formula & symmetry & system & method & remark & mean electron effective mass [m_e] & observed \\
\hline
ordered Mg0.5Zn0.5O & R-3m, rhombohedral & +2.25% biaxial strain in the (0001) plane & PBEsol & - & 0.25 & - \\
β-Zn2V2O7 & C2/m, monoclinic & on the lattice of Zn2As2O7 & PBEsol & doubtful & 1.82 & - \\
PbZn6S7 & R3m, rhombohedral & - & PBE & - & 1.10 & - \\
CaAg2GeO4 & I-42m, tetragonal & +2.4% uniaxial strain along [100], other dimensions held & LDA & - & 0.22 & - \\
zinc-blende AlSb & - & - & PBE & doubtful & 0.17 & electron mass 0.3 m_e (approximate) \\
ordered CuIn0.5Al0.5O2 & C2/m, monoclinic & - & mBJ & - & 0.59 & - \\
AlGa2N3 & Cc & -1.5% uniaxial strain along [100] & PBE & - & 0.22 & - \\
NaLaTi2O6 & Pmm2, orthorhombic & - & r2SCAN & doubtful & 0.64 & - \\
In2Te5 & I4/m, tetragonal & - & revPBE & doubtful & 0.32 & - \\
Li2CdTa2O7 & I4/mmm, tetragonal & - & LAK & - & 0.70 & - \\
ordered W0.5Mo0.5S2 & - & two-dimensional crystal, +1.5% uniaxial strain along a shortest lattice vector & GFN1-xTB (tight binding) & - & 0.48 & - \\
NaN3 & C2/m & at 3 GPa & rev-vdW-DF2 & - & 1.09 & - \\
InGa3Al2As6 & C2, monoclinic & +3.6% shear strain between [001] and [010] & PBE & - & 0.04 & - \\
CuBiNF & P3m1, trigonal & - & BLYP & - & 0.73 & - \\
ordered Sn0.125Si0.875C & R3m, rhombohedral & +3% biaxial strain in the (0001) plane & GFN1-xTB (tight binding) & - & 0.77 & - \\
NaCuO & I4/mmm, tetragonal & - & PBE & - & 0.64 & - \\
γ-GaSe & R3m & +1% biaxial strain in the (0001) plane & PBE+D3 & - & 0.09 & unstrained GaSe (phase not stated): electron mass 0.17 m_e (in the basal plane, direct-gap conduction band minimum) \\
39R-SiC & - & +1.5% biaxial strain in the (0001) plane & PBEsol & - & 0.46 & unstrained SiC (α, P63mc): electron mass 0.6 m_e (averaged effective mass) \\
ordered Si0.5Ge0.5 & R3m, rhombohedral & - & PBEsol & - & 0.26 & - \\
Cu2ZnHfSe4 & I-4, tetragonal & -2% uniaxial strain along [001] & PBEsol & - & 0.54 & - \\
BiSbSe3 & C2 & - & GLLB-SC & - & 0.25 & - \\
ordered Ga0.8Al0.2P0.4As0.6 & R3m, rhombohedral & - & LDA & - & 0.09 & - \\
ordered Ge0.6Si0.4 & R3m, rhombohedral & -2.4% biaxial strain in the (0001) plane, other dimensions held & PBE & doubtful: the gap is so narrow that the bands may be inverted & 0.28 & - \\
GeHfO2S & P4/mmm, tetragonal & - & PBEsol & - & 0.17 & - \\